First-principles data

AlSbO4 (Cmmm), temperature: 300; DFT-r2SCAN; lattice thermal conductivity along c at 300 K by the Boltzmann equation in r2SCAN 58.44 W/(m K); ratio of the lattice thermal conductivity to the linear expansion at 300 K in r2SCAN 9.73 MW/m
Ca$_{7}$Sn$_{2}$Bi$_{2}$ (R$\bar{3}$m), temperature: 300; DFT-r2SCAN; lattice thermal conductivity along c at 300 K by the Boltzmann equation in r2SCAN 1.32 W/(m K)